First-principles data

NaCr$_{5}$Se$_{8}$ (sodium chromium selenide) [C2/m]; r²SCAN; maximum local spin moment: 3.087 μB
HfZrS3Se [C2/m], sheet, 5 layers; r2SCAN+D3(BJ); ionisation energy: 6.4 eV
Cs$_{2}$ThIBr$_{5}$ [I4mm]; PBEsol; conduction-band effective mass: 1.41 m0
Hf$_{6}$CO$_{2}$ [P-31m]; HSE06; cell volume per atom: 16 A^3/atom